HSEsol run on Co3 Fe1 Ni8 (10-10) surface (space group P-31m, no. 162), 11.0-Å-thick slab (remark: doubtful: the cells may be in different spin or electronic states, so their differences needn't come from the stated change) finished: magnetic moment per atom = 1.28 μB per atom